regular Si atom (as a self-trapping site) near the interface of SiO2 on Si3N4, site with 1 N and 3 O neighbors in amorphous SiO2, 0.8 Å away from interface 2
functional: DFT-HSE06
remark: one site in one model; this method missed its lab check
isotropic 29Si hyperfine splitting constant of the atom bearing the most spin density, in the -1 charge state: -1280.8 MHz

a Si vacancy with added H near the interface of Si2N2O on Si(001), 3.5 Å into the Si from interface 1
functional: DFT-HSE06
remark: one site in one model; this method missed its lab check
isotropic 29Si hyperfine splitting constant of the atom bearing the most spin density, in the -1 charge state: -132.5 MHz

O-vacancy–F complex near the SiO2/Si0.75Ge0.25(110) interface (Si0.75Ge0.25 strained to Si), 0.3 Å into the a-SiO2 from interface 1
functional: DFT-HSE06
remark: one site in one model; this method missed its lab check
isotropic 29Si hyperfine splitting constant of the atom bearing the most spin density, in the 0 charge state: -156.9 MHz

O vacancy with added H near the interface of SiO2 on the polar faces of 4H-SiC (model 3), in a-SiO2 0.8 Å from interface 1, the Si-face 4H-SiC(0001)/a-SiO2 interface
functional: DFT-HSE06
remark: one site in one model; its depth differs with its charge; this method missed its lab check
isotropic 29Si hyperfine splitting constant of the atom bearing the most spin density, in the 0 charge state: -548.4 MHz

interstitial C near the Si4O5N2/Si(001) interface, 0.7 Å into the Si from interface 2, bonded to 1 H + 3 Si at charge +2, bonded to 3 Si at charge -2
functional: DFT-HSE06
remark: one site in one model; its rebonding leaves an atom further out short of a bond; this method missed its lab check
isotropic 29Si hyperfine splitting constant of the atom bearing the most spin density, in the -1 charge state: -226.2 MHz

near-interface V_O in a Hf0.5Zr0.5O2/SiO2/Si(001) heterostructure, 2.1 Å into the amorphous SiO2 from interface 2, the first interface of SiO2 with Hf0.5Zr0.5O2, at a site bonded to 2 Si
functional: DFT-HSE06
remark: one site in one model; this method missed its lab check
isotropic 29Si hyperfine splitting constant of the atom bearing the most spin density, in the +1 charge state: -1049.3 MHz

interstitial H near the Al2O3/Si(001) interface, lower Si(001)/a-Al2O3 interface 2, 0.8 Å into the Al2O3, coordinated to 1 O at q = +1, to 1 Si at q = -1
functional: DFT-HSE06
remark: one site in one model; the defect moves or rebonds away from this site; this method missed its lab check
isotropic 29Si hyperfine splitting constant of the atom bearing the most spin density, in the 0 charge state: -398.5 MHz

regular Si-Si bond with added H and OH near the interface of SiO2 on Si(001) (model 3), in the silicon, 1.6 Å away from interface 1
functional: DFT-HSE06
remark: one site in one model; its rebonding leaves an atom further out short of a bond; its depth differs with its charge; this method missed its lab check
isotropic 29Si hyperfine splitting constant of the atom bearing the most spin density, in the +1 charge state: -215.5 MHz

V_O defect in the interface region of a-La2O3 on a-SiO2, site in the amorphous SiO2 film, 3.3 Å off interface 1, CN = 2 (Si)
functional: DFT-HSE06
remark: one site in one model; this method missed its lab check
isotropic 29Si hyperfine splitting constant of the atom bearing the most spin density, in the -1 charge state: -572.0 MHz

Si vacancy near the interface of pseudomorphic Si0.5Ge0.5 on Si(001), d = 7.5 Å into Si from interface 1, 4 bonded Si neighbours
functional: DFT-HSE06
remark: one site in one model; this method missed its lab check
isotropic 29Si hyperfine splitting constant of the atom bearing the most spin density, in the -1 charge state: -367.7 MHz

O vacancy near the interface of SiO2 on polar Al0.25Ga0.75N surfaces, 2.6 Å on the a-SiO2 side of interface 1, Al0.25Ga0.75N(0001) metal face, site bonded to 2 Si atoms
functional: DFT-HSE06
remark: one site in one model; this method missed its lab check
isotropic 29Si hyperfine splitting constant of the atom bearing the most spin density, in the +1 charge state: -267.4 MHz

In on Si's site near the interface of pseudomorphic Si0.75Ge0.25 on Si(001), 2.0 Å into the Si from interface 1, at a site bonded to 4 Si
functional: DFT-HSE06
remark: one site in one model; this method missed its lab check
isotropic 29Si hyperfine splitting constant of the atom bearing the most spin density, in the 0 charge state: -18.0 MHz